Calculated properties

With r2SCAN meta-GGA, we obtain for MgBe3S4 in I-42m an incompressibility of 86 GPa.
Calculations on Ti4WN5 in I4/m with r2SCAN meta-GGA yield a net magnetic moment μ of 0.00 μ_B/atom.
Calculations on Zn5Ga9Ge5BN20 in I-4 with r2SCAN meta-GGA yield a ρ_calc of 6.07 g cm⁻³, a formation energy with respect to competing phases of 55 meV/atom and an atomization energy per atom of 4.33 eV/atom.
With HSE06 hybrid DFT, we obtain for PbBi2MgTi2O9 in Cm a mean atomic volume of 13.6 Å^3/atom.
Calculations on orthorhombic Gd2TiO5 with r2SCAN meta-GGA yield an enthalpy of formation of -3.66 eV/atom.
Calculations on Mg19BeSe20 in P3m1 (gap: G0W0, wavelength: 589, thickness: 500) with r2SCAN with independent particles and G0W0's gap, where absorption reaches 1 per μm (remark: by direct transitions alone, 1.79 eV above the indirect gap) yield an absorption onset (α = 1 μm⁻¹) of 3.48 eV.
Calculations on MgZn4InAlO8 in R3m with r2SCAN meta-GGA yield a DOS effective mass of electrons mde of 0.31 m₀, a density of states effective mass of holes mdh of 3.31 m₀, a smallest splitting between the lowest and next conduction bands near the conduction band minimum of 0.78 eV, an effective electron mass mn* in the direction of lowest mass of 0.27 m₀, a heaviest principal electron mass of 0.51 m₀ and an energy separation between the CBM and the opposite-spin conduction band edge of 0.00 eV.
With Boltzmann equation in r2SCAN, we obtain for BaSnGe in Pnma (temperature: 300) a Tr(κL)/3 (r2SCAN, T = 300 K) of 0.75 W/m·K, a minimum principal component of κph(300 K) from the BTE at the r²SCAN level of 0.62 W/m·K, a ratio of κL in the most conductive direction to that in the least conductive at 300 K (Boltzmann transport, r²SCAN) of 1.53, an average relative linewidth ⟨Γ/ω⟩ at 300 K from the r2SCAN phonon Boltzmann equation of 2.65 % and an off-diagonal share of the lattice thermal conductivity at 300 K from r2SCAN Boltzmann transport of 13.71 %.
Calculations on PbCoSiO4 in P21 with r2SCAN+U (remark: the magnetic order is undecided) yield an energy by which FM order is favored over the best competing order of -2 meV per magnetic atom.
With r2SCAN+U, we obtain for PtVO4 in I41md an enthalpy of formation of -1.63 eV/atom.
With HSE06 hybrid DFT, we obtain for NaCa4AlAs4 in Cm an enthalpy of formation of -1.02 eV/atom.
Calculations on TaNb2Sn in Cmcm with r2SCAN meta-GGA yield an enthalpy of formation of -0.15 eV/atom.
With r2SCAN+rVV10, we obtain for GaAsSe in P-3m1 a G of 21 GPa and a Young modulus of 51 GPa.
Calculations on PbTi3O7 in I-4m2 with r2SCANh yield a high-frequency dielectric constant ε∞ of 6.32, a frequency of the lowest Γ-point optical mode of -205 cm⁻¹ and an ω_max(Γ) with LO–TO splitting of 788 cm⁻¹.
Calculations on CdIn2SnN4 in Pmn21 with HSE06 hybrid DFT yield a computed Eg^dir of 0.78 eV.
Calculations on Zn8Zr7TiN16 in Pm with DD-r2SCANH with spin-orbit coupling yield a computed Eg of 3.66 eV.